Simulation summary

| Crystal | Symmetry | Case | Method | Remark | Result |
|---|---|---|---|---|---|
| orthorhombic NbNi | Pmma | +2.4% uniaxial strain along [001], other dimensions held | TM | - | electronic density of states near the Fermi level (within about 0.2 eV) 1.100 states/eV per atom; average vF 2.908 10⁵ m/s |
| monoclinic Hg₃Cu₇ | C2/m | -1.5% uniaxial strain along [001] | r2SCAN meta-GGA | - | electronic density of states near the Fermi level (within about 0.2 eV) 0.262 states/eV per atom; σ (uniaxial, tension positive) -2.114 GPa |
| hexagonal Zr₆GaP₂ | P6̄2m | - | LDA+SOC | - | electronic density of states near the Fermi level (within about 0.2 eV) 0.417 states/eV per atom |
| tetragonal MnCo₃Pt₂Ni₂ | P4̄m2 | at 12 GPa | r2SCAN+rVV10 | - | electronic density of states near the Fermi level (within about 0.2 eV) 0.545 states/eV per atom; spin polarisation near the Fermi level -49.84 %; largest atomic spin magnetic moment 3.658 μB |
| Ta2HfC | P63/mmc | at 15 GPa | r2SCAN meta-GGA | - | electronic density of states near the Fermi level (within about 0.2 eV) 0.791 states/eV per atom |
| TaRu2Al5 | I4/mmm | - | r2SCAN meta-GGA | - | electronic density of states near the Fermi level (within about 0.2 eV) 0.597 states/eV per atom; arithmetic mean of the Voigt and Reuss shear moduli 92.88 GPa; E_VRH 232.2 GPa; elastic stiffness constant C11 293.3 GPa; elastic stiffness constant C12 79.53 GPa; elastic stiffness constant C13 108.9 GPa |
| monoclinic PtV₂S₆ | C2/m | -2% uniaxial strain along [010] | r2SCAN+D3(BJ) | - | electronic density of states near the Fermi level (within about 0.2 eV) 0.165 states/eV per atom; strain-induced change in total energy 3.564 meV/atom; σ (uniaxial, tension positive) -3.338 GPa |
| tetragonal NbFe₆Ir | P4/mmm | - | r2SCAN+SOC | - | electronic density of states near the Fermi level (within about 0.2 eV) 0.465 states/eV per atom; largest atomic spin magnetic moment 2.810 μB; maximum absolute m_orb over all atomic sites 0.066 μB |
| hexagonal HfZrN₂ | P6̄m2 | started as P-6m2 | revTPSS | - | electronic density of states near the Fermi level (within about 0.2 eV) 0.269 states/eV per atom |
| cubic MgHf₃N₄ | Pm3̄m | - | HISS+SOC | - | electronic density of states near the Fermi level (within about 0.2 eV) 0.121 states/eV per atom; arithmetic mean of the Voigt and Reuss shear moduli 196.6 GPa; E_VRH 476.2 GPa; elastic stiffness constant C11 545.4 GPa; elastic stiffness constant C12 139.3 GPa; elastic stiffness constant C44 192.4 GPa |
| monoclinic TaSn₂S₂Se₄ | Cm | - | PBEsol+SOC | - | electronic density of states near the Fermi level (within about 0.2 eV) 0.215 states/eV per atom |
| Y3RuPb3Ge2 | P-62m | - | optB88-vdW | - | electronic density of states near the Fermi level (within about 0.2 eV) 0.490 states/eV per atom |
| orthorhombic PbSe | Amm2 | on the lattice of PbS | GGA-PBEsol | - | electronic density of states near the Fermi level (within about 0.2 eV) 0.056 states/eV per atom |
| Nb2Au3 | I4/mmm | - | WC | - | electronic density of states near the Fermi level (within about 0.2 eV) 0.695 states/eV per atom |
| orthorhombic Sc₂Zn₅Cd | Amm2 | - | GGA-PBEsol | - | electronic density of states near the Fermi level (within about 0.2 eV) 0.477 states/eV per atom |
| Cu2HPTe4 | P1 | - | PBEsol+D3(BJ) | - | electronic density of states near the Fermi level (within about 0.2 eV) 0.095 states/eV per atom |
| monoclinic Ga₃SbN₂As₂ | Pm | - | r2SCAN meta-GGA | - | electronic density of states near the Fermi level (within about 0.2 eV) 0.026 states/eV per atom |
| orthorhombic InGa₄P₂Sb₃ | Imm2 | - | v2-sregTM | - | electronic density of states near the Fermi level (within about 0.2 eV) 0.013 states/eV per atom |
| tetragonal Ba₂PVN₄ | P4mm | - | SCAN | - | electronic density of states near the Fermi level (within about 0.2 eV) 0.185 states/eV per atom; spin polarisation near the Fermi level 39.36 %; largest atomic spin magnetic moment 1.030 μB |
| tetragonal TaAuGa₂ | P4/mmm | - | TM | - | electronic density of states near the Fermi level (within about 0.2 eV) 0.349 states/eV per atom; average vF 5.214 10⁵ m/s |
| tetragonal SrPt₃B | P4mm | - | WC | - | electronic density of states near the Fermi level (within about 0.2 eV) 0.357 states/eV per atom |
| trigonal Ir₂Rh₃Ag | P3m1 | +1.5% uniaxial strain along [0001] | SCAN | - | electronic density of states near the Fermi level (within about 0.2 eV) 1.186 states/eV per atom |
| Yb3InC | Pm-3m | - | GGA-PBEsol | doubtful: two programs disagree under PBEsol | electronic density of states near the Fermi level (within about 0.2 eV) 1.505 states/eV per atom |
| tetragonal SrCuIn₃ | I4mm | - | r2SCAN+D3(BJ)+SOC | - | electronic density of states near the Fermi level (within about 0.2 eV) 0.352 states/eV per atom |
| rhombohedral Fe₃Co₂Ga₃ | R3m | at 3 GPa | optPBE-vdW | - | electronic density of states near the Fermi level (within about 0.2 eV) 0.803 states/eV per atom; spin polarisation near the Fermi level 3.59 %; largest atomic spin magnetic moment 2.519 μB |
| tetragonal YSc₂InC | P4/mmm | - | r2SCAN meta-GGA | - | electronic density of states near the Fermi level (within about 0.2 eV) 0.137 states/eV per atom; arithmetic mean of the Voigt and Reuss shear moduli 80.14 GPa; E_VRH 188.0 GPa; elastic stiffness constant C11 202.9 GPa; elastic stiffness constant C12 54.03 GPa; elastic stiffness constant C13 33.25 GPa |
| trigonal V₃Mo₂Cr₄ | P3̄m1 | - | BEEF-vdW | - | electronic density of states near the Fermi level (within about 0.2 eV) 0.595 states/eV per atom |
| tetragonal Co₅Al₄Ge | P4/mmm | - | HISS | - | electronic density of states near the Fermi level (within about 0.2 eV) 0.286 states/eV per atom; largest atomic spin magnetic moment 1.143 μB |
| tetragonal Sr₂ZrPt₃Sb₄ | P4̄m2 | -1.2% biaxial strain in the (001) plane | r2SCAN+rVV10 | - | electronic density of states near the Fermi level (within about 0.2 eV) 0.437 states/eV per atom |
| SrP | P63/mmc | started as NiAs type | DFT-LDA | - | electronic density of states near the Fermi level (within about 0.2 eV) 1.165 states/eV per atom; average vF 3.037 10⁵ m/s |
| orthorhombic Y₂PbSi | Amm2 | on the lattice of Y2SiGe | HSE12 | - | electronic density of states near the Fermi level (within about 0.2 eV) 0.308 states/eV per atom; average vF 7.284 10⁵ m/s |
| Pb4Ge3Sn | Cmm2 | - | HSE06 hybrid DFT | - | electronic density of states near the Fermi level (within about 0.2 eV) 0.189 states/eV per atom |